Computed values

trigonal Al6Cu2MoNb3 (space group P3m1, trigonal); optB88-vdW; density of states within about 0.4 eV of the Fermi level: 0.353 states/eV per atom
cubic NbPbF6 (space group Fm-3m, cubic), vanadium dopant on a Nb site, substitution level 1/4; HSE06; density of states within about 0.4 eV of the Fermi level: 0.158 states/eV per atom; spin polarisation near the Fermi level: 100 %; net spin moment of the cell: 4 μB; largest spin moment on one atom: 1.655 μB
orthorhombic ZnNiMg4 (space group Fmmm, orthorhombic), Sn dopant on a Zn site (SnZn), substitution level 1/4; optB88-vdW; density of states within about 0.4 eV of the Fermi level: 0.399 states/eV per atom
Hf3Ti2S2Se8 (space group P3m1), neutral Hf vacancy (site 3 of 3), 45-atom cell; rVV10; density of states within about 0.4 eV of the Fermi level: 0.313 states/eV per atom
tetragonal CuRhScSi2 (space group I-4m2, tetragonal), neutral Cu antisite on the Rh site (CuRh), 25-atom simulation cell; HSE03; density of states within about 0.4 eV of the Fermi level: 0.417 states/eV per atom
cubic Al2Sc6N (space group Fm-3m, cubic); PBEsol; density of states within about 0.4 eV of the Fermi level: 0.832 states/eV per atom; shear modulus (Hill average): 58.36 GPa; Young's modulus (Hill average): 141.8 GPa; elastic constant C11: 141.0 GPa; elastic constant C12: 53.98 GPa; elastic constant C44: 71.07 GPa
Fe3Te4 (space group R-3), Cl substituting for Te (3-fold site), 1 in 16; r2SCAN; density of states within about 0.4 eV of the Fermi level: 0.563 states/eV per atom; spin polarisation near the Fermi level: 8.02 %; net spin moment of the cell: 29.49 μB; largest spin moment on one atom: 2.862 μB
monoclinic PtY4Se2S (space group P2/m, monoclinic), La dopant on an Y site (LaY) (next to 2 Pt, 1 S and 3 Se), substitution level 1/16; r²SCAN+SOC; density of states within about 0.4 eV of the Fermi level: 0.515 states/eV per atom
tetragonal Ag2PdCr (space group P4/mmm, tetragonal); optB86b-vdW; density of states within about 0.4 eV of the Fermi level: 0.647 states/eV per atom; spin polarisation near the Fermi level: 72.53 %; largest spin moment on one atom: 3.726 μB
tetragonal Ni2NbSi2 (space group I4/mmm, tetragonal), Co dopant on a Ni site (CoNi), substitution level 1/10; r2SCAN; density of states within about 0.4 eV of the Fermi level: 0.477 states/eV per atom; spin polarisation near the Fermi level: -8.70 %; net spin moment of the cell: 2.38 μB; largest spin moment on one atom: 1.057 μB
tetragonal Sn2InMg9 (space group P4/mmm, tetragonal), neutral In antisite on the Sn site (InSn), 24-atom simulation cell; r²SCAN+SOC (remark: doubtful); density of states within about 0.4 eV of the Fermi level: 0.338 states/eV per atom
RuCo2Ag (space group P3m1), neutral N interstitial, 36-atom cell; PBEsol; density of states within about 0.4 eV of the Fermi level: 0.998 states/eV per atom; spin polarisation near the Fermi level: -9.82 %; net spin moment of the cell: 23.51 μB; largest spin moment on one atom: 1.699 μB